When the potassium indium oxide KInO2 (No. 194) is calculated with MACE-MPA-0+D3(BJ) (machine-learned potential), the C44 is 35.12 GPa, the Hill-averaged Poisson ratio is 0.272, the longitudinal wave velocity of the polycrystalline aggregate is 5.311 km s⁻¹, the polycrystalline transverse sound velocity is 2.972 km s⁻¹ and the Debye temperature Θ_D from the average sound velocity is 402.0 K.
We ran r2SCAN+SOC on Ba3ZnN2O(110) surface (No. 123) (thickness t = 11.5 Å) and found that its electron affinity is 1.66 eV.
When the (110) face of Ti-Ta-Mo compound TiTa2Mo3 (No. 123) (thickness t = 9.0 Å) is calculated with PBEsol, the D(E) averaged from about 0.2 eV below to about 0.2 eV above E_F is 1.016 states/eV per atom.
When the Mg-Ni-In compound Mg2Ni3In (No. 194) is calculated with PBEsol (remark: without LO-TO splitting), the highest Γ-point phonon frequency is 307 1/cm.
When a substitutional Se impurity at the Te site (site 1 of 2) in tin telluride Sn5Te6 (No. 12) (on 1 of 18 sublattice sites) is calculated with HSE06, the substitution energy is -0.23 eV.
We ran PBEsol on the magnesium platinum telluride MgPtTe (No. 216) and found that its D(E) averaged from about 0.4 eV below to about 0.4 eV above E_F is 0.184 states/eV per atom.
We ran HSE06 on the (110) face of Sc-Ni-Al compound ScNi5Al4 (No. 123) (thickness t = 6.1 Å) and found that its D(E) averaged from about 0.2 eV below to about 0.2 eV above E_F is 0.418 states/eV per atom.
When Pt5PdZn4 (P4/mmm) is calculated with PBEsol, the computed band gap is 0.00 eV.
We ran MS-B86bl on the (110) face of Mg-Ag-In compound MgAg2In (No. 225) (thickness t = 9.4 Å) (remark: doubtful: it includes the strain energy of another functional's geometry) and found that its γ_surf is 0.73 J m-2.
When GaAl4As2Sb3 (No. 8) is calculated with HSE06, the computed band gap is 0.90 eV.
When the Ti-Fe-Ir compound Ti3FeIr2 (No. 123) is calculated with r2SCAN, the unit cell dimension a is 2.936 angstrom, the c is 9.861 angstrom, the calculated density is 11.40 g cm⁻³, the mean NN distance is 2.617 angstrom and the avg. distance from Ir to its 13 NNs is 2.804 angstrom.
When Ir substituting for Ge in half-Heusler TiPtGe (F-43m) (1 in 8) is calculated with r2SCAN, the unit cell dimension a is 5.964 angstrom, the mean dopant–neighbour distance over the 4 closest atoms is 2.658 angstrom and the change in average atomic volume is 0.713 %.